## hydroxylated wurtzite ZnO(0001) surface with 5.6 OH per nm² in bridge sites, surface Zn atom (bonded to 3 O, and to Cl of the adsorbate; 1.3 Å below the adsorbate-free surface's top heavy atom) beside reacted SiHCl3 (split into Cl2HSi (on O) and Cl (on Zn)), coverage 0.92 per nm²
PBEsol ΔSCF on r2SCAN+rVV10 geometries results
remark: its lab check passed, but had no case like this; the slab has an unscreened polarization field; the slab's own field lowers the top's lines by roughly 0.2 eV against the substrate's; other products may be lower
XPS chemical shift of Zn 2p3/2 from the substrate component: 0.02 eV